As2Se3 (space group C2/m), Al on As's site, on the 4i site with 6 Se neighbours at a mean 2.68 Å by r2SCAN+rVV10 (remark: this charge state isn't settled) -> nearest-neighbor Al-Se distance (charge state -2) 2.50 Å, Al displacement from the ideal lattice site, charge state -2 0.18 Å
2H-MoSe2 (space group P63/mmc), interstitial Al by DFT-HSE06 -> nearest-neighbor Al-Se distance (charge state +3) 2.51 Å, nearest-neighbor Al-Se distance (charge state +2) 2.54 Å